Computed values

With ωB97M-V//ωB97X-D3(BJ), we obtain for gaseous Sc(OH) (name: hydroxoscandium) a Sc 3d share of the extra electron's orbital in the relaxed anion of 77 %, a share of the extra electron's orbital in the relaxed anion that lies outside the free atoms' occupied shells of 23 % and a root-mean-square radius of the extra electron's orbital in the relaxed anion of 1.2 Å.

With ωB97M-V//ωB97X-D3(BJ), we obtain for gaseous ScCl3(OH2) (name: aquatrichloroscandium) a Sc 3d share of the extra electron's orbital in the relaxed anion of 58 %, a Sc 4s share of the extra electron's orbital in the relaxed anion of 17 %, a share of the extra electron's orbital in the relaxed anion that lies outside the free atoms' occupied shells of 21 % and a root-mean-square radius of the extra electron's orbital in the relaxed anion of 1.5 Å.

With ωB97M-V//ωB97X-D3(BJ), we obtain for gaseous ScCl2(OEt) (name: dichloro(ethoxo)scandium) a Sc 3d share of the extra electron's orbital in the relaxed anion of 56 %, a Sc 4s share of the extra electron's orbital in the relaxed anion of 30 %, a share of the extra electron's orbital in the relaxed anion that lies outside the free atoms' occupied shells of 15 % and a root-mean-square radius of the extra electron's orbital in the relaxed anion of 1.7 Å.